Calculations on FeB-type YNi(010) surface (film 6.1 angstroms in thickness) with PBE yield a work function of 3.4 eV.

Calculations on tetragonal RuIr2Si6(100) surface (space group I4/mmm) (film 7.9 angstroms in thickness) with rVV10 yield a work function of 5.0 eV.

Calculations on Se substituting for S (next to 2 Hf and 2 Te) in a sheet of ordered HfTe1.5S1.5 (Se doping level: 16.7%) with BLYP (remark: doubtful) yield a work function of 4.5 eV.

With vdW-DF-cx, we obtain for the (0001) surface of Cu3Sn (space group P63/mmc) (8.5 Å film) (remark: doubtful) a work function of 4.6 eV.

Calculations on the (100) surface of SnSi2CGe2 (space group Imm2) (7.5 Å film) with PBEsol yield a work function of 4.8 eV.

Calculations on monoclinic CsYAg8(010) surface (space group C2/m) (film 7.1 angstroms in thickness) with PBE yield a work function of 3.7 eV.

Calculations on trigonal HfZrCN(11-20) surface (space group P3m1) (film 9.6 angstroms in thickness) with PBE yield a work function of 3.5 eV.

When Mg (hcp, P63/mmc) is measured, the work function is 3.66 eV. Calculations on cubic Mg(311) surface (space group Fm-3m) (film 6.8 angstroms in thickness) with WC yield a work function of 3.6 eV.

With r2SCAN+D3(BJ), we obtain for an isolated sheet of alpha-AgF2 (2-layer slab) a work function of 7.0 eV.

Experiment gives TaAl3 (phase not stated) a work function of 3 eV (1500 K, approximate). With PBE, we obtain for D022 TaAl3(100) surface (space group I4/mmm) (film 9.7 angstroms in thickness) a work function of 4.4 eV.

With LDA, we obtain for orthorhombic TiMo(100) surface (space group Cmmm) (film 11.1 angstroms in thickness) a work function of 3.9 eV.

With LDA, we obtain for an isolated sheet of trigonal HfSTe (space group P3m1) (5-layer slab) (remark: doubtful) a work function of 5.1 eV.

With PBE, we obtain for the (100) surface of TiPtSi2 (space group Pmn21) (8.1 Å film) a work function of 4.4 eV.

Measurements on TaC (Fm-3m) find a work function of 3.7 eV (vacuum work function). With PBEsol, we obtain for hexagonal TaC(11-20) surface (space group P63mc) (film 5.1 angstroms in thickness) a work function of 3.9 eV.

Calculations on an isolated sheet of trigonal ZrSeTe (space group P3m1) (4-layer slab) with PBE+D3(BJ) (remark: doubtful) yield a work function of 4.9 eV.

With PBEsol, we obtain for hexagonal Pb3Sn(0001) surface (space group P63/mmc) (film 14.1 angstroms in thickness) a work function of 3.8 eV.